a-InGaZnO4 (cooling rate 3 K/ps), O atom (bonded to 3 In; 1.77 Å from the defect) at interstitial H (charge -1; as a hydroxyl; nearest metals Ga at 2.4 Å, In at 2.5 Å, In at 2.8 Å, In at 3.2 Å and Zn at 3.3 Å) by HSE06 on r²SCAN geometries (remark: such values missed their lab check; a learned potential made the glass; it may ionize in a larger cell; metals trap two of the electrons, and in HSE06 such forms are almost never as stable as charge +1; includes a lasting rearrangement of the glass; the sign means little, as η is near 1) → NQCC C_Q for ¹⁷O 4.46 MHz